{"formula": "ScHfZr₂P₄", "sg": "No. 10", "xc": "r2SCAN", "remark": "metallic, and in good metals electrons carry most of the heat", "bulk over shear modulus": 1.65, "longitudinal sound speed [km/s]": 6.36, "transverse sound speed [km/s]": 3.68, "mean sound speed [km/s]": 4.09, "Debye temperature [K]": 462, "minimum lattice thermal conductivity [W/(m K)]": 1.1}
{"formula": "SrAg₄Al₆", "sg": "No. 187", "xc": "r2SCAN", "remark": "metallic, and in good metals electrons carry most of the heat", "bulk over shear modulus": 2.66, "longitudinal sound speed [km/s]": 4.74, "transverse sound speed [km/s]": 2.37, "mean sound speed [km/s]": 2.66, "Debye temperature [K]": 298, "minimum lattice thermal conductivity [W/(m K)]": 0.75}
{"formula": "Sr₂PtRhN₂", "sg": "No. 47", "xc": "r2SCAN", "remark": "metallic, and in good metals electrons carry most of the heat", "bulk over shear modulus": 2.14, "longitudinal sound speed [km/s]": 4.85, "transverse sound speed [km/s]": 2.60, "mean sound speed [km/s]": 2.90, "Debye temperature [K]": 326, "minimum lattice thermal conductivity [W/(m K)]": 0.80}
{"formula": "Sc₄RhIr₃", "sg": "No. 139", "xc": "r2SCAN", "remark": "metallic, and in good metals electrons carry most of the heat", "bulk over shear modulus": 2.40, "longitudinal sound speed [km/s]": 5.00, "transverse sound speed [km/s]": 2.59, "mean sound speed [km/s]": 2.90, "Debye temperature [K]": 338, "minimum lattice thermal conductivity [W/(m K)]": 0.87}
{"formula": "CsAlSbH", "sg": "R3m", "xc": "r²SCAN+rVV10", "bulk over shear modulus": 1.61, "longitudinal sound speed [km/s]": 3.64, "transverse sound speed [km/s]": 2.12, "mean sound speed [km/s]": 2.35, "Debye temperature [K]": 228, "minimum lattice thermal conductivity [W/(m K)]": 0.47}
{"formula": "La₂Pd₂Ag₃", "sg": "No. 12", "xc": "r2SCAN", "remark": "metallic, and in good metals electrons carry most of the heat", "bulk over shear modulus": 3.54, "longitudinal sound speed [km/s]": 3.59, "transverse sound speed [km/s]": 1.63, "mean sound speed [km/s]": 1.83, "Debye temperature [K]": 194, "minimum lattice thermal conductivity [W/(m K)]": 0.48}
{"formula": "BaCuMgSe₃", "sg": "No. 63", "xc": "r2SCAN", "remark": "metallic, and in good metals electrons carry most of the heat", "bulk over shear modulus": 2.46, "longitudinal sound speed [km/s]": 3.67, "transverse sound speed [km/s]": 1.89, "mean sound speed [km/s]": 2.11, "Debye temperature [K]": 217, "minimum lattice thermal conductivity [W/(m K)]": 0.49}
{"formula": "Li₈Sm₇Ge₁₀", "sg": "No. 65", "xc": "r2SCAN", "remark": "metallic, and in good metals electrons carry most of the heat", "bulk over shear modulus": 1.26, "longitudinal sound speed [km/s]": 4.71, "transverse sound speed [km/s]": 2.92, "mean sound speed [km/s]": 3.22, "Debye temperature [K]": 355, "minimum lattice thermal conductivity [W/(m K)]": 0.80}
{"formula": "BiNiTe", "sg": "No. 198", "xc": "r2SCAN", "remark": "metallic, and in good metals electrons carry most of the heat", "bulk over shear modulus": 1.85, "longitudinal sound speed [km/s]": 3.79, "transverse sound speed [km/s]": 2.13, "mean sound speed [km/s]": 2.37, "Debye temperature [K]": 249, "minimum lattice thermal conductivity [W/(m K)]": 0.56}
{"formula": "HgZn(AsO₄)(OH)", "sg": "No. 62", "xc": "r2SCAN", "bulk over shear modulus": 2.15, "longitudinal sound speed [km/s]": 4.27, "transverse sound speed [km/s]": 2.29, "mean sound speed [km/s]": 2.56, "Debye temperature [K]": 336, "minimum lattice thermal conductivity [W/(m K)]": 0.96}
{"formula": "AgScSe₂", "sg": "No. 164", "xc": "r2SCAN", "bulk over shear modulus": 3.12, "longitudinal sound speed [km/s]": 4.06, "transverse sound speed [km/s]": 1.93, "mean sound speed [km/s]": 2.17, "Debye temperature [K]": 231, "minimum lattice thermal conductivity [W/(m K)]": 0.56}
{"formula": "Gd₃Sb₅O₁₂", "sg": "No. 217", "xc": "r2SCAN", "bulk over shear modulus": 1.52, "longitudinal sound speed [km/s]": 4.42, "transverse sound speed [km/s]": 2.62, "mean sound speed [km/s]": 2.90, "Debye temperature [K]": 342, "minimum lattice thermal conductivity [W/(m K)]": 0.84}
{"formula": "La₈Ir₃Te₄S", "sg": "No. 166", "xc": "r²SCAN+rVV10", "remark": "metallic, and in good metals electrons carry most of the heat", "bulk over shear modulus": 2.58, "longitudinal sound speed [km/s]": 3.63, "transverse sound speed [km/s]": 1.84, "mean sound speed [km/s]": 2.06, "Debye temperature [K]": 197, "minimum lattice thermal conductivity [W/(m K)]": 0.42}
{"formula": "CaB₈O₁₁(OH)₄", "sg": "No. 4", "xc": "r2SCAN", "bulk over shear modulus": 1.25, "longitudinal sound speed [km/s]": 5.87, "transverse sound speed [km/s]": 3.65, "mean sound speed [km/s]": 4.03, "Debye temperature [K]": 551, "minimum lattice thermal conductivity [W/(m K)]": 1.6}
{"formula": "YScPd4Al2", "sg": "P-6m2", "xc": "r2SCAN", "remark": "metallic, and in good metals electrons carry most of the heat", "bulk over shear modulus": 3.11, "longitudinal sound speed [km/s]": 4.92, "transverse sound speed [km/s]": 2.33, "mean sound speed [km/s]": 2.63, "Debye temperature [K]": 299, "minimum lattice thermal conductivity [W/(m K)]": 0.78}
{"formula": "NaGaSiO4", "sg": "P63", "xc": "r2SCAN", "bulk over shear modulus": 1.54, "longitudinal sound speed [km/s]": 5.45, "transverse sound speed [km/s]": 3.22, "mean sound speed [km/s]": 3.57, "Debye temperature [K]": 452, "minimum lattice thermal conductivity [W/(m K)]": 1.2}